Computed values

ScAlN2 (scandium aluminum nitride) (space group P3m1), at a pressure of 5 GPa; DFT (r2SCAN); lowest optical phonon frequency at Γ (imaginary shown as negative): 213.8 1/cm; mean κ_lat (T = 300 K): 78.58 W/m-K; κL perpendicular to c at 300 K: 85.69 W/m-K; κL,c(300 K): 64.36 W/m-K; average lattice thermal conductivity of the isotopically pure crystal at 300 K: 78.62 W/m-K
InAu2Bi intermetallic (space group Pmmn); SevenNet-0 (machine-learned potential) (remark: doubtful: it relaxed to a cell whose proportions differ from the given one's by over 8%); lowest optical phonon frequency at Γ (imaginary shown as negative): 15.20 1/cm